DFT results

clean (110) surface of molybdenum, band of the symmetric Mo-C stretch of CH bonded to two C and Mo (one mode per cell) at the reacting site after the step aniline → NHPh* + H* (aniline dissociates at a bond to H), 1.1 nm² cell by r2SCAN+rVV10 (remark: not checked against measurements; the product may have lower forms) → infrared intensity (per cell, field normal to the surface) 0.6 km/mol